When Mo2SSe2Te [Pm] (-2% uniaxial strain along [010]) is calculated with GW (G0W0@PBE), the computed band gap is 1.0 eV.
We ran vdW-DF-cx on an atomically thin sheet of CuNiBr₄ and found that its work function is 6.1 eV.
When AlTaO₄ [C2/m, no. 12] ((001) in-plane biaxial strain of -1.5%) is calculated with DFT (PBE) (remark: doubtful), the electron effective mass is 1.22 m_e.
When ordered W₀.₅Mo₀.₅Al₅ [P312, no. 149] (+2.25% [112̄0]/[11̄00] shear strain) is calculated with DFT (PBE), the computed band gap is 0.0 eV.